DFT results

Task: estimate the transition-state theory on optB88-vdW//r2SCAN+rVV10 result for MoOCl4 adsorbed on amorphous HfO2 with 6.7 OH per nm² (1.19 nm² cell) (remark: not checked against measurements; includes a rearrangement of the surface; one patch of a glass that a learned potential made).
Answer: Arrhenius activation energy of molecular desorption at 250 °C 1.88 eV, common logarithm of k_des in s⁻¹ for the molecularly adsorbed species leaving intact at 150 °C -4.6, common logarithm of k_des in s⁻¹ for the molecularly adsorbed species leaving intact at 250 °C -0.3, common logarithm of k_des in s⁻¹ for the molecularly adsorbed species leaving intact at 350 °C 2.6 and common logarithm of k_des in s⁻¹ for the molecularly adsorbed species leaving intact at 450 °C 4.6